| formula | symmetry | case | functional | remark | energy of formation [eV/atom] |
|---|---|---|---|---|---|
| MoWS2Te2 | - | two-dimensional crystal | DFT-r2SCAN | - | -0.48 |
| W4As3Te2Cl3 | Pm, No. 6 | - | PET-MAD-S 1.6 (machine-learned potential) | doubtful: it includes the strain energy of another functional's geometry | -0.11 |
| MnFeCo3Ni3 | P-4m2, No. 115 | - | PET-OMat-S (machine-learned potential) | - | -0.04 |
| Sr2ZrTiO6 | P4/mmm, No. 123 | - | MACE-MPA-0 (machine-learned potential) | - | -3.31 |
| Ti3Mo3C2N4 | P-3m1, No. 164 | - | DFT-r2SCAN | - | -0.70 |
| MoAsI | P-6m2 | - | DFT (LDA) | doubtful: it includes the strain energy of another functional's geometry | 0.02 |
| HfVRe | Imma | - | PET-MAD-S 1.6 (machine-learned potential) | - | -0.41 |
| ScAlO3 | R32 | - | DFT (LDA) | doubtful: it includes the strain energy of another functional's geometry | -3.57 |
| Pb4GeSn3 | Cm, No. 8 | - | DFT-r2SCAN | - | 0.14 |
| NiIn3 | Immm, No. 71 | - | DFT-PBEsol | - | -0.05 |
| Li6FeCl8 Suzuki phase | - | - | MACE-MPA-0 (machine-learned potential) | - | -1.69 |
| B2NAs | P3m1, No. 156 | - | PET-OMat-S (machine-learned potential) | - | 0.16 |